DFT results

1. carbon substituting for silicon with added hydrogen close to the interface of SiO2 with the (0001) and (000-1) faces of 4H-SiC, depth 3.8 Å in the 4H-SiC, SiO2 on C-face (000-1), interface 2: r2SCAN (remark: one site in one model; the passivant doesn't stay bonded at the defect; not checked against measurements) ΔE_pass (molecular H2 reference, EF at 4H-SiC midgap, negative if exothermic) 0.31 eV